Computed values

Compound, Symmetry, Theory, E(VB) − E(VB−1) in the spin channel of the valence-band maximum [eV]
Na₃MnIn₃Cl₈, "R3̄m, No. 166", r2SCAN+U+rVV10, 0.00
CuPtWO₆, "Pc, No. 7", r2SCAN, 0.09
LiBaVF₆, "C2, No. 5", r2SCAN+U, 0.00
Cs₃CmSb₂O₆, "P3̄m1, No. 164", r2SCAN, 0.30
Rb₂CuBrCl₃, "Aea2, No. 41", r2SCAN+rVV10, 0.28
K₂ZnCoF₆, "Fm3̄m, No. 225", r2SCAN+U, 0.00
AgSe₂O₅, "Pbcn, No. 60", r2SCAN, 0.00
Ce₂AcUS₈, "Pmmm, No. 47", r2SCAN, 0.36
K2BiHgO4, C2, r2SCAN, 0.35
BiPdCl₆, "C2/m, No. 12", r2SCAN+rVV10, 0.78
Li₃Cr₃GeO₈, "R3̄m, No. 166", r2SCAN+U, 0.04
Li2TlPuO6, R3, r2SCAN, 0.06
CaIrO3-type NaCoF₃, -, r2SCAN+U, 0.00
Cs2ReI6, Fm-3m, r2SCAN+rVV10, 0.00
MnP₂O₈, "C2/c, No. 15", r2SCAN+U, 0.00
InHfIrO₆, "P4₂nm, No. 102", r2SCAN, 0.06